{"compound": "monoclinic ZrTaVSi6", "space_group": "P2, no. 3", "method": "PET-MAD-S 1.6 (machine-learned potential)", "volume [Å³ per atom]": 14.4}
{"compound": "tetragonal Hf2NbTiO8", "space_group": "P-42m, no. 111", "method": "DFT (r2SCAN)", "remark": "doubtful: the run may have ended in a false, metastable or unconverged electronic or spin state", "density of states within about 0.4 eV of the Fermi level [states/eV per atom]": 0.334, "largest spin moment on one atom [μB]": 0.001}